{"formula": "cubic Rb2NaRhF6", "sg": "Fm-3m", "case": "mobile electrons", "xc": "r²SCAN+SOC", "thermopower S with 1e+18 carriers/cm³ at 900 K [uV/K]": -798, "thermopower S with 1e+19 carriers/cm³ at 900 K [uV/K]": -599, "thermopower S with 1e+20 carriers/cm³ at 900 K [uV/K]": -401, "thermopower S with 1e+21 carriers/cm³ at 900 K [uV/K]": -202}
{"formula": "trigonal BiGeSbO6", "sg": "P312", "xc": "r2SCAN", "remark": "signs depend on the cell's orientation", "d14 coefficient [pC/N]": 2.2, "d22 coefficient [pC/N]": -2.0}
{"formula": "monoclinic CuBS2", "sg": "P21", "xc": "r2SCAN", "ion-clamped dielectric constant": 8.20, "ε_ion": 1.47, "optical refractive index": 2.86, "Δn": 0.242, "optical reflectivity at photon energies below E_g": 0.233, "electronic polarisability [Å³ per formula unit]": 10.6}
{"formula": "Sr2GeAsN", "sg": "P21/m", "case": "at 300 K", "xc": "r2SCAN", "cubic-to-harmonic force ratio in percent at classical thermal displacements": 18, "percentage of the inverse lifetime of heat-carrying phonons due to four-phonon collisions": 11, "percentage contribution of tunneling to thermal conductivity": 6}
{"formula": "monoclinic ordered CuAlTe0.5Se1.5", "sg": "C2", "xc": "r2SCAN", "convex hull distance ΔE_hull [meV atom⁻¹]": 16, "cohesive energy per atom [eV/atom]": 3.76, "density ρ [g/cm3]": 4.93, "SOC-corrected formation energy [eV/atom]": -0.651}
{"formula": "Sc2Se3", "sg": "R-3m", "case": "at 300 K", "xc": "r²SCAN+rVV10", "50% quantile of the κ_L-weighted phonon frequency distribution for a 100 nm grain size [cm⁻¹]": 71, "90% quantile of the κ_L-weighted phonon frequency distribution for a 100 nm grain size [cm⁻¹]": 119}
{"formula": "half-Heusler HfPdSn", "sg": "F-43m", "case": "mobile electrons", "xc": "r²SCAN+SOC", "remark": "The undoped crystal's own electrons and holes change the coefficient by 10 μV/K or more up to 10¹⁹ per cm³ at 600 K and up to 10²⁰ at 900 K, and the second set's often at heavier doping and lower temperature too. Those values hang on the gap, and on giving electrons and holes the same relaxation time. HSE06 gives these bands a gap of 0.57 eV", "thermopower S with 1e+18 carriers/cm³ at 600 K [uV/K]": -186, "thermopower S with 1e+19 carriers/cm³ at 600 K [uV/K]": -404, "thermopower S with 1e+20 carriers/cm³ at 600 K [uV/K]": -239, "thermopower S with 1e+21 carriers/cm³ at 600 K [uV/K]": -85}
{"formula": "triclinic Ba8Bi4O17", "sg": "P1", "xc": "r²SCAN+SOC", "remark": "The undoped crystal's own electrons and holes change the coefficient by 10 μV/K or more up to 10¹⁸ per cm³ at 900 K, and the second set's often at heavier doping and lower temperature too. Those values hang on the gap, and on giving electrons and holes the same relaxation time. r2SCAN usually makes a gap too narrow. HSE06 gives these bands a gap of 1.60 eV", "intrinsic S at T = 600 K (DOS scattering model) [uV/K]": -53, "intrinsic S at T = 900 K (DOS scattering model) [uV/K]": -3}
{"formula": "orthorhombic copper zinc silicon sulfide", "sg": "Pmn21", "xc": "r2SCAN", "one-dimensional root-mean-square displacement of zinc at 0 K [pm]": 4.8, "one-dimensional root-mean-square displacement of zinc at 300 K [pm]": 10.3}
{"formula": "half-Heusler magnesium silver antimonide", "case": "mobile electrons", "xc": "r²SCAN+SOC", "remark": "The undoped crystal's own electrons and holes change the coefficient by 10 μV/K or more up to 10²¹ per cm³ at 300 K, up to 10²¹ at 600 K and up to 10²¹ at 900 K, and the second set's often at heavier doping and lower temperature too. Those values hang on the overlap, and on giving electrons and holes the same relaxation time. r2SCAN can close a real gap. HSE06 gives these bands no gap", "thermopower S with 1e+18 carriers/cm³ at 300 K [uV/K]": 0, "thermopower S with 1e+19 carriers/cm³ at 300 K [uV/K]": 0, "thermopower S with 1e+20 carriers/cm³ at 300 K [uV/K]": -1, "thermopower S with 1e+21 carriers/cm³ at 300 K [uV/K]": -8}
{"formula": "monoclinic DySCl", "sg": "P21/c", "xc": "r2SCAN", "ion-clamped dielectric constant": 4.64, "ε_ion": 5.96, "optical refractive index": 2.15, "Δn": 0.192, "optical reflectivity at photon energies below E_g": 0.134, "electronic polarisability [Å³ per formula unit]": 9.63}
{"formula": "hexagonal CaAuAs", "sg": "P63/mmc", "case": "temp. 300 K", "xc": "r2SCAN", "cubic-to-harmonic force ratio in percent at classical thermal displacements": 25, "percentage of the inverse lifetime of heat-carrying phonons due to four-phonon collisions": 22, "percentage contribution of tunneling to thermal conductivity": 4}